Computed values

LDA predicts that a 5-layer stack of WS2 in AbA BcB CaC AbA BaB stacking (sites lettered from the bottom, anions in capitals) (remark: not checked against measurements) has an interlayer spacing between layers 1 and 2 from the bottom (nearest atomic planes) of 2.936 angstrom, an interlayer spacing between layers 2 and 3 from the bottom (nearest atomic planes) of 2.940 angstrom, an interlayer spacing between layers 3 and 4 from the bottom (nearest atomic planes) of 2.940 angstrom and an interlayer spacing between layers 4 and 5 from the bottom (nearest atomic planes) of 2.948 angstrom.